Computed values

The reaction SiH2Cl2(g) → SiHCl2* + H* (dissociative adsorption) at the two atoms of one dimer (bare Si and bare Si) on otherwise Cl-covered Si(001)-2×1 (2.36 nm² cell) was studied in HSE06-D3(BJ)//r2SCAN+rVV10 (remark: r2SCAN+rVV10 missed its lab check on barriers), where its Ea from the adsorbed state equals 0.38 eV, its ETS − E(separated reactants) equals -0.44 eV, its Ea,rev equals 2.01 eV and its max(Ej − Ei) over all states i and later states j of the reaction path equals 0.38 eV.

The reaction C4H12NOSi* + H* → C4H13NOSi at a full inhibitor layer of bis(dimethylamino)dimethylsilane (bound by SiMe2(NMe2)2 + H* → SiC4H12N* + C2H7N; 0.7 per nm²) on methylated amorphous SiO₂ with 2.8 Si-CH₃/nm² and 1.4 OH/nm² (model of SiOCH) (1.45 nm² cell) was studied in rev-vdW-DF2//r2SCAN+rVV10 (remark: r2SCAN+rVV10 missed its lab check on layers' densities and losses; from a constrained structure, not a true saddle; one patch of a glass that a learned potential made; the products lie above the transition state; the saddle may be that of another motion; the slab may have a lower form), where its ΔE‡ equals 5.35 eV.

The reaction Si-H* + SiHCl3 → Si-Cl* + SiH2Cl2 on H-terminated Si₀.₅Ge₀.₅(100)-(2×1) (one H per dimer atom) (1.22 nm² cell) was studied in HSE06-D3(BJ)//r2SCAN+rVV10 (remark: r2SCAN+rVV10 missed its lab check on barriers; one random arrangement of the alloy), where its activation barrier relative to the adsorbed state equals 1.48 eV and its energy of the transition state with respect to the separated reactants equals 1.00 eV.

The reaction EtOH → OEt* + H* (by O-H scission; EtOH = ethanol) on W (110), bare (1.13 nm² cell) was studied in optB88-vdW//r2SCAN+rVV10 (remark: r2SCAN+rVV10 missed its lab check on barriers), where its activation barrier relative to the adsorbed state equals 0.37 eV and its energy of the transition state with respect to the separated reactants equals -0.63 eV.

Within RPBE//r2SCAN+rVV10, the etch step CH2F2(g) → CH2F (on 1 N) + F (on 1 Si) (CH2F2 breaking its C-F bond) on clean (0001)-oriented β-Si₃N₄ surface (1.50 nm² cell) (remark: not checked against measurements; the surface is metastable, as it has a lower form) is found to have an Ea (from the adsorbed state) of 0.27 eV, an energy of the transition state with respect to the infinitely separated reactants of 0.00 eV and an Ea,rev of 2.45 eV.

The etch step *NiCl + *Cl → NiCl2(g) (the Ni is an adatom, and takes Cl from the terrace) on NiAl(110) with 4.3 Cl per nm² on its terrace (0.92 nm² cell) was studied in rev-vdW-DF2//r2SCAN+rVV10 (remark: not checked against measurements; its electronic state is in doubt), where its Ea from the initial state of the path equals 0.28 eV.

The reaction C5H13O3Si* + H2O → C5H14O3Si + OH* at a full inhibitor layer of trimethoxy(propyl)silane (bound by Si(nPr)(OMe)3 + H* → SiC5H13O2* + CH4O; 2.5 per nm²) on amorphous HfO₂ with 6.7 OH/nm² (1.19 nm² cell) was studied in HSE06-D3(BJ)//r2SCAN+rVV10 (remark: r2SCAN+rVV10 missed its lab check on layers' densities and losses; one patch of a glass that a learned potential made), where its activation barrier relative to the adsorbed state equals 0.87 eV, its energy of the transition state with respect to the separated reactants equals 0.28 eV, its ΔE_rxn (separated reactants → adsorbed products) equals -0.03 eV, its overall reaction energy, separated reactants to separated products equals 0.99 eV and its energy cost of desorbing the volatile by-product equals 1.02 eV.

The reaction Ge-H* + Hf(NMe2)4 → Ge-Hf(NMe2)3* + HNMe2 (ligand exchange on a hydrogen-ended surface) on Ge(111), with one H on each top Ge atom (1.25 nm² cell) was studied in HSE06-D3(BJ)//r2SCAN+rVV10 (remark: not checked against measurements), where its Ea from the adsorbed state equals 0.41 eV, its ETS − E(separated reactants) equals -0.37 eV, its activation energy of the reverse reaction starting from the adsorbed products equals 0.70 eV and its max(Ej − Ei) over all states i and later states j of the reaction path, including the desorbed state equals 0.41 eV.

The reaction O-Ti(NMe2)3* + H2O → O-Ti(NMe2)2(OH)* + HNMe2 (co-reactant's ligand exchange; following O-H* + Ti(NMe2)4 → O-Ti(NMe2)3* + HNMe2; the grafted Ti is bonded to two O of the surface) on amorphous InGaZnO4 with 6.9 OH per nm² (1.16 nm² cell) was studied in RPBE//r2SCAN+rVV10 (remark: r2SCAN+rVV10 missed its lab check on barriers; a higher saddle may lie on the way; one patch of a glass that a learned potential made), where its Ea from the adsorbed state equals 0.82 eV, its ETS − E(separated reactants) equals 0.46 eV, its reverse barrier relative to an intermediate state equals 0.70 eV and its max(Ej − Ei) over all states i and later states j of the reaction path, including the desorbed state equals 0.82 eV.

Within HSE06-D3(BJ)//r2SCAN+rVV10, the reaction WCl4* + H2 → WHCl3* + HCl on amorphous Al₂O₃ with 7.2 OH per nm², carrying the product of O-H* + WCl₅ → O-WCl₄* + HCl (1.11 nm² cell) (remark: not checked against measurements; one patch of a glass that a learned potential made; the precursor's own reaction is doubtful; the slab has a lower form) is found to have an activation barrier relative to the adsorbed state of 1.00 eV, an energy of the transition state with respect to the separated reactants of 0.99 eV, a ΔE_rxn (separated reactants → adsorbed products) of 0.38 eV, an overall reaction energy, separated reactants to separated products of 0.89 eV and an energy cost of desorbing the volatile by-product of 0.51 eV.

The reaction CoCp(CO)2 → Co(CO)2* + C5H5* (CoCp(CO)2 = dicarbonyl(cyclopentadienyl)cobalt) on clean TiN(100) surface (1.16 nm² cell) was studied in optB88-vdW//r2SCAN+rVV10 (remark: r2SCAN+rVV10 missed its lab check on barriers; a higher saddle may lie on the way; a lower path may exist; the adsorbed molecule has a nearly broken bond; the saddle may be that of another motion), where its activation barrier relative to the adsorbed state equals 1.10 eV.